TlAuH2Cl8 (#2) was studied in r2SCAN+rVV10, where its c_v at 298 K equals 0.369 J/g·K.